Calculated properties

Ti$_3$Cu$_3$SiGe$_2$ (P$\bar{6}$2m) | LDA | formation energy: -0.52 eV atom⁻¹
Hf3SiC (Pm-3m) | HSE | formation energy: -0.38 eV atom⁻¹
MgAc$_2$O$_4$ (I4/mmm) | SCAN (remark: doubtful: it includes the strain energy of another functional's geometry) | formation energy: -3.50 eV atom⁻¹
Bi4SeTe5 (C2/m) | r2SCAN+D3(BJ) | formation energy: -0.30 eV atom⁻¹
Y$_2$ScRh$_3$ (P4/mmm) | PET-OMAD-S (machine-learned potential) | formation energy: -0.86 eV atom⁻¹
Zr3CuAl3Ge2 (P-62m) | r²SCAN | formation energy: -0.65 eV atom⁻¹
Nb$_2$W (I4/mmm) | HSE | formation energy: -0.03 eV atom⁻¹
CaZnMo$_2$O$_8$ (I$\bar{4}$) | r²SCAN | formation energy: -2.30 eV atom⁻¹
V$_2$Cu$_3$Ir$_3$ (P$\bar{6}$m2) | LDA (remark: doubtful: it includes the strain energy of another functional's geometry) | formation energy: -0.20 eV atom⁻¹
Ti$_5$In$_3$ (Cmmm) | optPBE-vdW | formation energy: -0.09 eV atom⁻¹
BaLaPd2Sb2 (P-3m1) | vdW-DF3-opt2 (remark: doubtful: it includes the strain energy of another functional's geometry) | formation energy: -1.03 eV atom⁻¹
NiCuGa (Amm2) | rVV10 | formation energy: -0.14 eV atom⁻¹